Computed values

When P substituting for Mo at the coincidence interface of tetragonal MoSi₂(110) with β-Si₃N₄(0001) (on the highest-compression Mo site, 1 solute per 0.53 nm², 3:1 surface-cell ratio, 29.9° in-plane rotation, Si₃N₄ under 3.1% and 2.8% strain) is calculated with DFT (r2SCAN) (remark: not checked against measurements; an idealized interface, with no sites tried inside the Si3N4), the segregation energy from a substitutional site in bulk MoSi2 (negative if bound) is -4.24 eV.

We ran DFT (r2SCAN) on Al substituting for Si at the (211) twin boundary in C11b MoSi₂ (solute on the Si site 2.5 Å away from the interface plane, boundary area of 0.85 nm² per solute atom) (remark: not checked against measurements) and found that its segregation energy from a substitutional site in bulk MoSi2 (negative if bound) is -0.10 eV.

When As substituting for Si at the coincidence interface of tetragonal MoSi2(110) with N-terminated TiN(111) (substituting for Si 1.8 Å from the interface plane, one solute atom per 0.71 nm², matched at 4:9 surface cells, rotated by 0.1°, TiN strained by 0.9% and 0.6%) is calculated with DFT (r2SCAN) (remark: not checked against measurements; an idealized interface, with no sites tried inside the TiN), the segregation energy from a substitutional site in bulk MoSi2 (negative if bound) is -0.48 eV.